First-principles data

Within r2SCAN+rVV10, the etch step (*O)SiF3 + NF3(g) → *ONF2 + SiF4(g) (NF3 breaking the last Si-O back bond; once the site has reacted with 1 HF) on a-SiO₂ with a surface fluorine concentration of 4.1 at./nm² (Si site with initial Si-F bond lengths of 1.56, 1.57 and 1.57 Å and Si-O of 1.61 Å, cleavage of the 1.61 Å bond, 1.45 nm² surface cell) (remark: this method missed its lab check on barriers; a lower path may exist; one patch of a glass that a learned potential made; one site of one small amorphous model; the surface is metastable, as it has a lower form) is found to have an activation energy from the adsorbed state of 1.86 eV, a relative TS energy (separated reactants = 0) of 1.66 eV, a reverse activation energy relative to the adsorbed products of 2.19 eV and an overall activation barrier including desorption (largest uphill energy difference from any state to a later one) of 1.86 eV.